{"formula": "ionizing electron–AlCl(PH₃) collision in the gas phase that yields the AlCl cation, a neutral PH₃ fragment and 2 free electrons", "xc": "CCSD(T)//ωB97X-D3(BJ)", "remark": "not checked against measurements", "thermodynamic threshold (T = 0 K) [eV]": 9.32}
{"formula": "gas-phase dissociative ionization e⁻ + Ru(allyl)2(cod) → Ru(allyl)2 + cod⁺ + 2 e⁻", "case": "cod: 1,5-cyclooctadiene", "xc": "B2GP-PLYP-D3(BJ)//ωB97X-D3(BJ)", "remark": "not checked against measurements; a ground state's spin is unsure", "thermodynamic threshold (T = 0 K) [eV]": 11.37}
{"formula": "gas-phase dissociative ionization e⁻ + Ru(allyl)2(CO)2 → Ru(allyl)2(CO)⁺ + CO + 2 e⁻", "xc": "r2SCAN-D4//ωB97X-D3(BJ)", "remark": "not checked against measurements", "thermodynamic threshold (T = 0 K) [eV]": 8.71}
{"formula": "the gas-phase dissociative electron attachment e⁻ + Ta(NEt)Cl3 → TaCl3⁻ + NEt", "xc": "r2SCAN-D4//ωB97X-D3(BJ)", "remark": "not checked against measurements; a ground state's spin is unsure", "thermodynamic threshold (T = 0 K) [eV]": 4.75}
{"formula": "gas-phase dissociative electron attachment e⁻ + SiH3(dmp) → SiH3 + dmp⁻", "case": "dmp: 3-dimethylaminopropyl", "xc": "r2SCAN-D4//ωB97X-D3(BJ)", "remark": "not checked against measurements", "thermodynamic threshold (T = 0 K) [eV]": 3.44}
{"formula": "gas-phase electron-impact dissociative ionization BF(OH₂) + e⁻ → F⁺ + B(OH₂) + 2e⁻", "xc": "r2SCAN-D4//ωB97X-D3(BJ)", "remark": "not checked against measurements; the neutral has a lower form", "thermodynamic threshold (T = 0 K) [eV]": 24.94}
{"formula": "gas-phase dissociative electron attachment e⁻ + AlMe2(hfac) → AlMe2⁻ + hfac", "case": "hfac: hexafluoroacetylacetonato", "xc": "PBE0-D3(BJ)//ωB97X-D3(BJ)", "remark": "not checked against measurements", "thermodynamic threshold (T = 0 K) [eV]": 5.06}
{"formula": "dissociative electron capture by gaseous SnH(NH₂)₃ to give Sn(NH₂)₃⁻ and atomic hydrogen", "xc": "B2GP-PLYP-D3(BJ)//ωB97X-D3(BJ)", "remark": "not checked against measurements", "thermodynamic threshold (T = 0 K) [eV]": 0.88}
{"formula": "gas-phase electron-impact dissociative ionization POBr + e⁻ → O⁺ + PBr + 2e⁻", "xc": "B2GP-PLYP-D3(BJ)//ωB97X-D3(BJ)", "remark": "not checked against measurements", "thermodynamic threshold (T = 0 K) [eV]": 20.01}
{"formula": "gas-phase DEA process e⁻ + Co(NH₂) → Co + NH₂⁻", "xc": "CCSD(T)//ωB97X-D3(BJ)", "remark": "not checked against measurements", "thermodynamic threshold (T = 0 K) [eV]": 2.24}
{"formula": "dissociative ionization of gas-phase NHBr₂ by electron impact to give NBr₂⁺ + H + 2e⁻", "xc": "r2SCAN-D4//ωB97X-D3(BJ)", "remark": "not checked against measurements", "thermodynamic threshold (T = 0 K) [eV]": 12.76}
{"formula": "the gas-phase dissociative ionization e⁻ + Mg(NH2)(OiPr) → Mg(NH2)⁺ + OiPr + 2 e⁻", "xc": "ωB97M-V//ωB97X-D3(BJ)", "remark": "not checked against measurements", "thermodynamic threshold (T = 0 K) [eV]": 11.18}